Simulation summary

Q: What does r2SCAN meta-GGA give for YbRu3B2 (P6/mmm)?
A: The g(E_F) is 0.98 per eV per atom.

Task: estimate the r2SCAN meta-GGA result for LiSrAsS3 (P21/c).
Answer: valence-band separation E_v1 − E_v2 0.03 eV

Q: What does r2SCAN meta-GGA give for Mg6Pd16Si7 (Fm-3m)?
A: The L* is 82, the a* coordinate in CIELAB color space is 1, the b* (CIELAB color) is 10 and the chroma C* is 10.

Task: estimate the r2SCAN+U result for Sr4CoIr3O12 (P-1).
Answer: g(E_F) 0.15 per eV per atom

Task: estimate the r2SCAN meta-GGA result for Rb3NpF6 (C2).
Answer: distance between the nearest neptunium and fluorine atoms 2.30 angstrom and distance between the nearest rubidium and fluorine atoms 2.71 angstrom

Q: What does r2SCAN meta-GGA give for CaHgGa2Cl8 (R-3)?
A: The electronic band gap at the r2SCAN level without SOC is 2.90 eV.

Q: What does r2SCAN meta-GGA give for Rh2CuZn (Cm)?
A: The imaginary dielectric function ε_2 (interband only) at 0.5 eV is 125, the imaginary dielectric function ε_2 (interband only) at 0.75 eV is 65, the imaginary dielectric function ε_2 (interband only) at 1 eV is 42, the imaginary dielectric function ε_2 (interband only) at 1.25 eV is 32, the imaginary dielectric function ε_2 (interband only) at 1.5 eV is 29 and the imaginary dielectric function ε_2 (interband only) at 2 eV is 28.

Task: estimate the r2SCAN meta-GGA result for Sr2MgCu3Ga4 (P-4m2).
Answer: imaginary dielectric function ε_2 (interband only) at 0.5 eV 71, imaginary dielectric function ε_2 (interband only) at 0.75 eV 40, imaginary dielectric function ε_2 (interband only) at 1 eV 27, imaginary dielectric function ε_2 (interband only) at 1.25 eV 20, imaginary dielectric function ε_2 (interband only) at 1.5 eV 22 and imaginary dielectric function ε_2 (interband only) at 2 eV 11

Q: What does r2SCAN meta-GGA give for ordered Cs1.5Rb0.5CdGe (Pm)?
A: The average volume per atom is 40.6 Å³/atom.

Task: estimate the r2SCAN+U result for BaCr2(SeO3)4 (P-1).
Answer: elastic stiffness C44 35.4 GPa, elastic stiffness C55 32.9 GPa, elastic stiffness C66 31.9 GPa, elastic stiffness C14 -1.6 GPa, elastic stiffness C15 1.0 GPa and elastic stiffness C16 10.3 GPa

Task: estimate the r2SCAN+U+rVV10 result for K2MoO3(C2O4)·H2O (P21/c).
Answer: distance between the nearest hydrogen and oxygen atoms 0.97 angstrom, distance between the nearest carbon and oxygen atoms 1.23 angstrom, distance between the nearest molybdenum and oxygen atoms 1.73 angstrom and distance between the nearest potassium and oxygen atoms 2.72 angstrom

Q: What does r2SCAN + spin-orbit coupling give for Na2Mg2P3O9N (P213)?
A: The spin-splitting energy ΔE (VB) is 0.00 meV and the energy separation of the spin-split conduction bands is 0.00 meV.

Task: estimate the r2SCAN meta-GGA result for Ti2VIr3 (Pmmm).
Answer: magnetization 0.11 T and spin polarisation P(E_F) -2 %

Q: What does r2SCAN+rVV10 give for Na3LaPu2Te6 (C2/m)?
A: The avg. Bader charge (Na) is 0.86 e, the avg. Bader charge (La) is 1.74 e, the avg. Bader charge (Pu) is 1.62 e and the avg. Bader charge (Te) is -1.26 e.

Task: estimate the r2SCAN+U+rVV10 result for Ba2CoBr6 (P21/c).
Answer: energy above the convex hull 10 meV atom⁻¹ and mass density 4.80 g cm⁻³

Task: estimate the r2SCAN meta-GGA result for Ca6V2N6H (R-3).
Answer: energy above the convex hull 0.0 meV atom⁻¹, energy of cohesion 4.77 eV/atom and mass density 3.22 g cm⁻³